First-principles data

At the HISS level, the (001) FeAlGe surface (space group P4/nmm, #129) (5.5 Å thin film) shows a computed band gap of 0.0 eV.
According to HSE06 hybrid DFT, the (001) AgZn$_{4}$ surface (space group C2/m, #12) (11.0 Å thin film) has a computed band gap of 0.0 eV.